DFT results

Crystal, Space group, Case, Theory, Remark, Result
AlB2-type MgB2, -, "phosphorus dopant on a boron site, 1 in every 48 substituted", DFT-PBEsol, -, "near-Fermi-level density of states (DOS, window half-width ≈ 0.4 eV) 0.217 states/eV per atom"
Ti3AgCu4, Pmm2, -, rev-vdW-DF2, -, "near-Fermi-level density of states (DOS, window half-width ≈ 0.4 eV) 0.819 states/eV per atom"
LaPt4Zn6, P-6m2, -, rev-vdW-DF2, -, "near-Fermi-level density of states (DOS, window half-width ≈ 0.4 eV) 0.359 states/eV per atom"
Pd2Bi, Cmc2_1, -, AM05, -, "near-Fermi-level density of states (DOS, window half-width ≈ 0.4 eV) 0.377 states/eV per atom"
Ir2AuZn3, P4/mmm, "In substituting for Zn (next to 4 Au, 4 Ir and 6 Zn), 1 in 12", DFT-HSE06, -, "near-Fermi-level density of states (DOS, window half-width ≈ 0.4 eV) 0.185 states/eV per atom"
Ti2GaC MAX phase, P63/mmc, "Si substituting for C, 12.5% Si", DFT (LDA), -, "near-Fermi-level density of states (DOS, window half-width ≈ 0.4 eV) 0.441 states/eV per atom"
Sr2TiCrO6, Fm-3m, "neutral titanium monovacancy, 40-atom supercell", DFT-HSE06, -, "near-Fermi-level density of states (DOS, window half-width ≈ 0.4 eV) 0.007 states/eV per atom; total spin magnetic moment of the cell 4 μ_B; maximum local spin moment 1.136 μ_B"
Nb4AlC2P, P-6m2, "neutral carbon antisite on the phosphorus site, 32-atom supercell", v2-sregTM, -, "near-Fermi-level density of states (DOS, window half-width ≈ 0.4 eV) 0.387 states/eV per atom"
Cr2B, I4/mcm, "F substituting for B, 1 in 8", DFT-PBEsol, -, "near-Fermi-level density of states (DOS, window half-width ≈ 0.4 eV) 0.992 states/eV per atom"
La3Pt4, R-3, -, r²SCAN+SOC, -, "near-Fermi-level density of states (DOS, window half-width ≈ 0.4 eV) 0.471 states/eV per atom"
Hf3Zr3CN3, Cm, -, DFT-PBEsol, -, "near-Fermi-level density of states (DOS, window half-width ≈ 0.4 eV) 0.535 states/eV per atom"
CuMnSeTe, Cm, "neutral selenium antisite on the tellurium site, 32-atom supercell", DFT-r2SCAN, -, "near-Fermi-level density of states (DOS, window half-width ≈ 0.4 eV) 0.474 states/eV per atom; spin polarization ratio near the Fermi energy -1.00 %; total spin magnetic moment of the cell 0.413 μ_B; maximum local spin moment 4.220 μ_B"
Mn3AlTe6, P1, -, BEEF-vdW, -, "near-Fermi-level density of states (DOS, window half-width ≈ 0.4 eV) 0.586 states/eV per atom; spin polarization ratio near the Fermi energy -5.95 %; maximum local spin moment 3.491 μ_B"
TaNbCN, P3m1, "neutral tantalum monovacancy (next to 3 C and 3 N), 48-atom supercell", DFT-r2SCAN, -, "near-Fermi-level density of states (DOS, window half-width ≈ 0.4 eV) 0.348 states/eV per atom"
SnZnGe2O6, R3, "neutral oxygen monovacancy (2-fold site), 40-atom supercell", r²SCAN-L, -, "near-Fermi-level density of states (DOS, window half-width ≈ 0.4 eV) 0.004 states/eV per atom"
Ta3NbW8, P3m1, "manganese dopant on a tantalum site (next to 3 Nb and 5 W), 1 in every 12 substituted", DFT-HSE06, -, "near-Fermi-level density of states (DOS, window half-width ≈ 0.4 eV) 0.366 states/eV per atom"
WPd3Cu2, P4/mmm, "Cr substituting for W, 1 in 4", DFT-PBEsol, -, "near-Fermi-level density of states (DOS, window half-width ≈ 0.4 eV) 0.676 states/eV per atom; spin polarization ratio near the Fermi energy -2.11 %; maximum local spin moment 1.810 μ_B"
NbPtB, Cmcm, -, r²SCAN+rVV10, -, "near-Fermi-level density of states (DOS, window half-width ≈ 0.4 eV) 0.378 states/eV per atom"
rock-salt ScSe, Fm-3m, "Na substituting for Sc, 1 in 16", DFT-HSE06, -, "near-Fermi-level density of states (DOS, window half-width ≈ 0.4 eV) 0.433 states/eV per atom"
1T-TiTe2, -, -, rVV10, -, "near-Fermi-level density of states (DOS, window half-width ≈ 0.4 eV) 0.567 states/eV per atom"
TaSn4Se10, P-3m1, "tellurium dopant on a selenium site (site 2 of 5), 1 in every 30 substituted", HISS, doubtful, "near-Fermi-level density of states (DOS, window half-width ≈ 0.4 eV) 0.167 states/eV per atom"
Hf3Ti2S2Se8, C2/m, "neutral sulfur antisite on the selenium site (site 3 of 4), 45-atom supercell", rVV10, -, "near-Fermi-level density of states (DOS, window half-width ≈ 0.4 eV) 0.238 states/eV per atom"
MgIn2Ru3Co6C3, C2/m, -, HISS, -, "near-Fermi-level density of states (DOS, window half-width ≈ 0.4 eV) 0.173 states/eV per atom; spin polarization ratio near the Fermi energy 38.94 %; maximum local spin moment 1.604 μ_B"
MgLa2Zn3Al4, P-4m2, "neutral zinc monovacancy (4-fold site), 30-atom supercell", DFT-PBEsol, -, "near-Fermi-level density of states (DOS, window half-width ≈ 0.4 eV) 0.427 states/eV per atom"